First-principles data

the study of adsorption in BEEF-vdW (on RPBE's structures) predicts that Rh2Bi3 (0001) (space group P6_3/mmc, hexagonal) has a spread of the adsorption energy of H over BEEF-vdW's ensemble of 0.08 eV, a spread of the adsorption energy of OOH over BEEF-vdW's ensemble of 0.29 eV and a spread of the adsorption energy of H less that of OOH over BEEF-vdW's ensemble of 0.24 eV.

the study of adsorption in BEEF-vdW (on RPBE's structures) predicts that Li3Ni4CrO8 (1 1 -1) (space group C2/m, monoclinic) has a spread of the adsorption energy of H over BEEF-vdW's ensemble of 0.23 eV, a spread of the adsorption energy of O over BEEF-vdW's ensemble of 0.37 eV and a spread of the adsorption energy of H less that of O over BEEF-vdW's ensemble of 0.56 eV.

the study of adsorption in BEEF-vdW (on RPBE's structures) gives HfTiCN (10-14) (space group R3m, rhombohedral) a spread of the adsorption energy of H over BEEF-vdW's ensemble of 0.11 eV, a spread of the adsorption energy of OH over BEEF-vdW's ensemble of 0.34 eV and a spread of the adsorption energy of H less that of OH over BEEF-vdW's ensemble of 0.40 eV.

the study of adsorption in BEEF-vdW (on RPBE's structures) predicts that Hf4N3 (10-11) (space group R3m, rhombohedral) has a spread of the adsorption energy of H over BEEF-vdW's ensemble of 0.16 eV.

the study of adsorption in BEEF-vdW (on RPBE's structures) gives ZrIrCu (1 3 0) (space group Cmcm, orthorhombic) a spread of the adsorption energy of H over BEEF-vdW's ensemble of 0.09 eV.

the study of adsorption in BEEF-vdW (on RPBE's structures) gives monoclinic Nb6C5 (1 3 1) a spread of the adsorption energy of H over BEEF-vdW's ensemble of 0.09 eV.

the study of adsorption in BEEF-vdW (on RPBE's structures) predicts that SmFe2B6 (1 2 1) (space group Immm, orthorhombic) has a spread of the adsorption energy of H over BEEF-vdW's ensemble of 0.07 eV, a spread of the adsorption energy of CO over BEEF-vdW's ensemble of 0.17 eV and a spread of the adsorption energy of H less that of CO over BEEF-vdW's ensemble of 0.12 eV.

the study of adsorption in BEEF-vdW (on RPBE's structures) gives half-Heusler MgCuBi (1 1 0) (space group F-43m, cubic) a spread of the adsorption energy of H over BEEF-vdW's ensemble of 0.08 eV, a spread of the adsorption energy of CH3 over BEEF-vdW's ensemble of 0.12 eV and a spread of the adsorption energy of H less that of CH3 over BEEF-vdW's ensemble of 0.07 eV.

the study of adsorption in BEEF-vdW (on RPBE's structures) predicts that Ti3Ge2 (1 1 0) (space group P4/mbm, tetragonal) (slab: large) has a spread of the adsorption energy of H over BEEF-vdW's ensemble of 0.13 eV.

the study of adsorption in BEEF-vdW (on RPBE's structures) predicts that the (10-11) surface of BaAgZn (space group P-6m2) has a spread of the adsorption energy of H over BEEF-vdW's ensemble of 0.09 eV, a spread of the adsorption energy of CO over BEEF-vdW's ensemble of 0.18 eV and a spread of the adsorption energy of H less that of CO over BEEF-vdW's ensemble of 0.10 eV.

the study of adsorption in BEEF-vdW (on RPBE's structures) predicts that CsRh2As2 (0 0 1) (space group I4/mmm, tetragonal) has a spread of the adsorption energy of H over BEEF-vdW's ensemble of 0.11 eV, a spread of the adsorption energy of S over BEEF-vdW's ensemble of 0.16 eV and a spread of the adsorption energy of H less that of S over BEEF-vdW's ensemble of 0.18 eV.

the study of adsorption in BEEF-vdW (on RPBE's structures) gives the (001) surface of Co4Ga3Ge (space group P4/mmm) a spread of the adsorption energy of H over BEEF-vdW's ensemble of 0.07 eV, a spread of the adsorption energy of CO over BEEF-vdW's ensemble of 0.15 eV and a spread of the adsorption energy of H less that of CO over BEEF-vdW's ensemble of 0.11 eV.